First-principles data

## rhombohedral AlN (R3m, No. 160), neutral N vacancy defect (site 1 of 5), 70-site supercell
HSE06 results
calculated largest energy gap near the Fermi level: 3.198 eV
calculated energy gap between occupied and unoccupied states: 0.940 eV
total magnetization of the cell: 1 Bohr magnetons
largest on-site spin moment: 0.067 Bohr magnetons
measured: undoped AlN (wurtzite, P63mc): band gap 6.28 eV (300 K)

## orthorhombic Y$_{2}$MnS$_{4}$ (Cmc2$_{1}$, No. 36), O incorporated on the S sublattice (site 4 of 4), 1 out of 16
r²SCAN+rVV10 results
remark: not the ground state
total magnetization of the cell: 20 Bohr magnetons
largest on-site spin moment: 4.467 Bohr magnetons

## RuAgCu$_{2}$, (11-20) film, roughly 8 Å in thickness, outermost Ag sites occupied by Rh
r2SCAN results
work function φ: 4.51 eV

## monoclinic MnNi$_{2}$S$_{6}$ (C2/m, No. 12), sheet, 1 layer thick
rVV10 results
EA: 5.66 eV

## trigonal La$_{3}$PSe$_{2}$ (P-3m1, No. 164), neutral Se vacancy defect, 24-site supercell
HSE06 results
density of states N(E) averaged over approximately E$_{F}$ ± 0.4 eV: 0.423 states/eV per atom

## Ni5Zn2As (I4/mmm)
r2SCAN results
V/N: 11.4 Å³ per atom

## triclinic LaAu$_{3}$Ge (P1, No. 1)
PBEsol results
lattice parameter a: 4.884 Å
b-axis lattice constant: 4.905 Å
c-axis lattice parameter: 5.321 Å

## orthorhombic Sr$_{3}$Ga$_{4}$ (Immm, No. 71)
PBEsol results
density of states N(E) averaged over approximately E$_{F}$ ± 0.2 eV: 0.679 states/eV per atom